We ran rev-vdW-DF2 on the reaction SiF3* → SiF2* + F* on Mo(110) (remark: not checked against measurements) and found that its reaction energy for separately adsorbed reactants and products is 0.26 eV.

When an isolated pair of neutral Na and La atoms (lowest electronic state found, classical scattering by the repulsive part of the potential, by centre-of-mass energy) is calculated with scalar-relativistic r²SCAN (remark: not checked against measurements), the diffusion cross-section Q⁽¹⁾ at E = 100 eV is 3.91 Å², the diffusion cross-section Q⁽¹⁾ at E = 300 eV is 2.21 Å², the diffusion cross-section Q⁽¹⁾ at E = 1000 eV is 1.12 Å² and the diffusion cross-section Q⁽¹⁾ at E = 3000 eV is 0.527 Å².

We ran r²SCAN with HSE06 band edges on fluorine-site oxygen in fluorite CaF2 (remark: the host's gap may be too narrow; this method missed its lab check) and found that its transition level ε(+/0) measured from the VBM is 2.07 eV, its transition level ε(+/0) measured down from the CBM is 7.38 eV, its transition level ε(0/−) measured from the VBM is 4.17 eV and its transition level ε(0/−) measured down from the CBM is 5.28 eV.

When thermal ALD of Al3Ta on Al-terminated Al3Ta(110) from Ta((CH3)3CN)(N(CH3)2)3, then Al(CH3)3, then H2 (doses: 10 Pa for 2 s then 100 Pa for 10 s then 100 Pa for 10 s, with 5 s purges) is calculated with a mean-field microkinetic model on RPBE//rev-vdW-DF2 (worse than guessing on published processes) (remark: this model missed its lab check; growth from the precursor alone may be false; the model has no sink for the precursor's carbon, so any that stays limits growth; no growth of Al3Ta; that may be false, as this functional puts deposition too far uphill; the co-reactant alone keeps depositing its own metal; not yet steady), the net Al growth per cycle at 300 °C is 0.27 atoms/nm² and the net Ta growth per cycle at 300 °C is 0.00 atoms/nm².

When a defect pair of interstitial oxygen and interstitial hydrogen in cubic In2O3 (lowest-energy structure taken separately for each charge) is calculated with DD-r²SCAN (remark: the pair may not be bound; the supercell may bias an open shell's anisotropy; not checked against measurements), the P_min (q = +2, E_F at VBM), lowest principal value of the elastic dipole tensor P_ij (P > 0 for expansion) is 11.8 eV, the intermediate principal double-force moment of the defect (elastic dipole, positive = expansive), charge +2, Fermi level at the top of the valence band is 14.8 eV and the largest principal value of the elastic dipole tensor in charge state +2 with the Fermi level at the VBM (positive for lattice expansion) is 20.0 eV.

When an In atom (with a share of the trapped electrons; neighbours O at 2.18, 2.26, 2.35 and 2.46 Å; nearest metal Zn at 2.60 Å; 4.01 Å from the defect) at interstitial H (charge -1; as a hydroxyl; nearest metals In at 2.5 Å, Zn at 2.5 Å, In at 2.6 Å, In at 2.6 Å and Zn at 2.7 Å) in amorphous phase of In-Ga-Zn-O with 2:1:1 cation stoichiometry is calculated with r2SCAN (remark: a learned potential made the glass; metals trap two of the electrons, and in HSE06 such forms are almost never as stable as charge +1), the gain ΔN_s in sphere-integrated s-state occupation, referenced to the same atom in the defect-free system is 0.28.

When a free-standing (111) film of 5 cation layers cut from monoclinic (P21/c) HfO2 (with 2 × (O replaced by 2 F) on each face per 49 Å² cell) is calculated with r²SCAN+rVV10 (remark: not checked against measurements), the surface energy (mean of both faces, relative to the crystal and free HF and H2O at 0 K) is 0.23 J/m^2, the E − E_ref (ref.: bulk monoclinic P21/c with isolated HF and H2O at 0 K) is 68.4 meV per cation, the substitution energy per O replaced with 2 F, relative to the clean slab, with HF as reactant and H2O as by-product (negative if exothermic) is -2.281 eV, the abs(E_vac(top face) − E_vac(bottom face)) is 0.00 eV and the ionisation potential shift relative to the clean slab (measured from the bulk valence band maximum, averaged over the two faces) is 1.19 eV.

We ran RPBE ΔSCF on r²SCAN+rVV10 geometries on a surface Cu atom (bonded to 9 Cu, and to Cl of the adsorbate; level with the adsorbate-free surface's top heavy atom; one of 3 alike) beside the adsorbed product of the step SiH2Cl2 → SiH2Cl* + Cl* on bare Cu(111) slab (at a coverage of 1.14/nm²) (remark: its lab check passed, but had no case like this; the product may have lower forms) and found that its copper 2p3/2 electron binding energy below the Fermi level after calibration against a single experimental peak is 932.59 eV and its XPS chemical shift of Cu 2p3/2 from the substrate component is -0.22 eV.

When an N atom (in C6H18N3Sn; bonded to 2 C and Sn; N-C 1.45 Å, N-Sn 2.06 Å) of reacted Sn(NMe2)4 (split into C6H18N3Sn (on Ru) and C2H6N (on Ru)) on Ru(0001) slab with an ordered (2×2) overlayer of O adatoms in threefold hcp positions (¼ monolayer) (at a coverage of 0.99/nm²) is calculated with RPBE ΔSCF on r²SCAN+rVV10 geometries (remark: its lab check passed, but had no case like this; other products may be lower), the nitrogen 1s electron binding energy below the Fermi level after calibration against a single experimental peak is 397.63 eV.

When the aqueous equilibrium [VO2(H2O)4]⁺ + H2O2 ⇌ [VO(O2)(H2O)4]⁺ + H2O (ligand, in any protonation state: peroxide) is calculated with r²SCAN-D4/SMD//B3LYP-D4 with 12 explicit outer waters (remark: not checked against measurements, and ωB97M-V/SMD's mean absolute error on binding constants is 1.8 log units), the logarithmic equilibrium constant log K at 25 °C is 8.3.

When C on Si's site next to interstitial C in 4H-SiC (P63mc) (4H polytype, charge +1, Cs symmetry, local vibrational mode: the 6th highest of 7, mostly of atoms other than the defect's C and C, in a phonon gap) is calculated with r2SCAN, the fractional contribution to the mode's kinetic energy from one C neighbor 1.52 Å from the defect C (top contributor of 2 such neighbors) is 0.20, the fractional contribution to the mode's kinetic energy from one C neighbor 1.48 Å from the defect C (top contributor of 2 such neighbors) is 0.18, the fractional contribution to the mode kinetic energy from the lesser contributor of 2 carbon atoms 1.52 Å from the defect's carbon is 0.16, the squared amplitude of the normalized mass-weighted eigenvector on a C atom close to the defect is 0.07 and the fractional contribution to the mode kinetic energy from the lesser contributor of 2 carbon atoms 1.48 Å from the defect's carbon is 0.04.

We ran transition-state theory on ωB97M-V//r²SCAN+rVV10 on the reaction O-H* + HfCl4 → O-HfCl3* + HCl at a full inhibitor layer of butylphosphonic acid (bound by BuPO3H2 + OH* → PC4H10O3* + H2O; 4.5 per nm²), less one molecule per cell, on hydroxylated (-111) surface of monoclinic ZrO2, with 4.5 bridging OH groups per nm² (A = 1.33 nm², P = 10 Pa) (remark: not checked against measurements; from a constrained structure, not a true saddle; other bonds change too; the reference layer relaxed to a lower form; the separated products may be too high; the true top may be higher; with estimated vibrations) and found that its base-10 logarithm of the per-site net rate in s⁻¹ at 150 °C, assuming no competing reactions is -0.2, its base-10 logarithm of the per-site net rate in s⁻¹ at 250 °C, assuming no competing reactions is -0.3 and its base-10 logarithm of the per-site net rate in s⁻¹ at 350 °C, assuming no competing reactions is -0.2.